Computed values

Crystal, Case, Method, Remark, Adsorption-induced change in the spin magnetic moment of the ferromagnetic slab [μB per molecule]
clean Co(0001), "ordered monolayer of the phosphonic acid C2H7O3P (R-PO(OH)2 → RPO3H* + ½ H2, R = ethyl), areal density 4.76 nm⁻², 1-molecule supercell", r2SCAN+rVV10 on rev-vdW-DF2 geometries, not checked against measurements; uncertain by about 0.2 μB, 0.3